Computed values

We ran SevenNet-0 (machine-learned potential) on a neutral Fe-on-Co antisite (8-fold site) in Fe2Co3 (I4/mmm) (25-atom cell, Fe-rich) (remark: doubtful: it relaxed to a cell whose proportions differ from the given one's by over 8%) and found that its E_form is 0.37 eV.

We ran r²SCAN on the (100) surface of ScPd2In7 (I4/mmm) (4.5 Å film) and found that its DOS near E_F (about ±0.2 eV) is 0.638 states/eV per atom.

We ran GGA-PBEsol on WC-type ZrSe (P-6m2) and found that its DOS near E_F (about ±0.4 eV) is 0.196 states/eV per atom.

When Pd7Cu4Ga (10-10) (P-3m1) (11.0 Å thick layer) is calculated with HISS (remark: doubtful: it includes the strain energy of another functional's geometry), the specific surface energy is 1.46 J m⁻².

We ran optPBE-vdW on LaPd4Zn7Ga (Cm) (two widely spaced dopants) (remark: doubtful: the cells may differ in a second way, such as a distortion that only some of them made, so their differences needn't come from the stated change) and found that its DOS near E_F (about ±0.4 eV) is 0.468 states/eV per atom.

When Sr2CN2F2 (11-20) (P-3m1) (10.0 Å thick layer) is calculated with DFT-LDA, the calculated band-gap energy is 2.78 eV.

We ran GGA-PBEsol on the (11-20) surface of NdAgSn (P63mc) (4.7 Å film) and found that its total magnetic moment per atom is 1.16 Bohr magnetons per atom.

When Ga4N2PAs (010) (Cm) (5.3 Å thick layer) is calculated with r²SCAN, the average nearest-neighbor distance ⟨d_NN⟩ is 2.015 Å, the slab thickness between the outermost nuclei is 4.530 Å and the minimum nearest-neighbour distance is 1.854 Å.

When the (110) surface of K2Pd2CoS4 (Fmmm) (10.5 Å film) is calculated with HISS, the calculated band-gap energy is 1.49 eV.

We ran optB88-vdW on the neutral point defect v(C) (next to 3 Nb and 3 W) in Nb2WAlC2 (P6_3mc) (pure-element reservoirs, 48-atom supercell) (remark: doubtful: it includes the strain energy of another functional's geometry) and found that its E_form is 0.52 eV.

When TaCu2Al (110) (P4/mmm) (4.0 Å thick layer) is calculated with HSE (remark: doubtful: it includes the strain energy of another functional's geometry), the specific surface energy is 1.76 J m⁻².

When the point defect P(O) (2-fold site) in RbIO3 (Pmn2_1) (1-in-24 replacement) is calculated with r²SCAN, the ΔE_sub is 4.74 eV.